Calculated properties

TiCuGeSi(1 0 0) surface (No. 129), 9.0 Å thick layer / GGA-PBEsol / density of states within about 0.2 eV of the Fermi energy: 0.640 states/eV per atom
NiAu6Cu5 (Immm), (001) surface, 6.0 Å film / HSE03 / density of states within about 0.2 eV of the Fermi energy: 0.365 states/eV per atom
ScAuAg, (110) film, about 7 Å thick, with Pd for the outermost Ag / HSE (remark: doubtful) / density of states within about 0.2 eV of the Fermi energy: 0.426 states/eV per atom
FePt2Ni8, (100) film, about 12 Å thick (on the ordered crystal's own axes) / GGA-PBEsol / density of states within about 0.2 eV of the Fermi energy: 1.161 states/eV per atom / spin polarisation in the vicinity of the Fermi level: -63.26 % / maximum site-projected spin moment: 2.825 μ_B
ZrIr2Si, slab model of the (001) surface, around 10 Å in thickness, indices relative to the ordered structure's axes, outermost Ir exchanged for Ru / DFT-LDA / density of states within about 0.2 eV of the Fermi energy: 0.800 states/eV per atom
SrAu2AgZn2 (No. 164) / r²SCAN+SOC / density of states within about 0.2 eV of the Fermi energy: 0.328 states/eV per atom
Ta5Nb4Pd(1 0 1) surface (No. 123), 12.8 Å thick layer / r²SCAN / density of states within about 0.2 eV of the Fermi energy: 0.946 states/eV per atom
LaRu2Si2N(1 0 0) surface (No. 139), 8.1 Å thick layer / HSE (remark: doubtful) / density of states within about 0.2 eV of the Fermi energy: 0.353 states/eV per atom
Sr2ZnAl3 (No. 8) / OFR2 / density of states within about 0.2 eV of the Fermi energy: 0.409 states/eV per atom
Mg2Ge (No. 189) / DFT-LDA / density of states within about 0.2 eV of the Fermi energy: 0.224 states/eV per atom
Ta4WC5, (100) film, about 14 Å thick ({211} on the underlying cubic axes), with Hf for the outermost Ta / HSE / density of states within about 0.2 eV of the Fermi energy: 0.257 states/eV per atom
Zr3O, slab model of the (11-20) surface, ~11 Å thick, outermost Zr replaced by Hf / HSE / density of states within about 0.2 eV of the Fermi energy: 0.456 states/eV per atom
TiPSe (Immm), (100) surface, 10.0 Å film / GGA-PBEsol / density of states within about 0.2 eV of the Fermi energy: 0.417 states/eV per atom
Ag2In2Sn(1 0 0) surface (No. 127), 16.4 Å thick layer / HSE (remark: doubtful) / density of states within about 0.2 eV of the Fermi energy: 0.288 states/eV per atom
Sc6Ru5Sn (Immm), (001) surface, 13.5 Å film / GGA-PBEsol / density of states within about 0.2 eV of the Fermi energy: 0.734 states/eV per atom
LaTaSi3, slab model of the (11-20) surface, around 9 Å in thickness, indices relative to the ordered structure's axes, outermost Si exchanged for Ge / HISS / density of states within about 0.2 eV of the Fermi energy: 0.501 states/eV per atom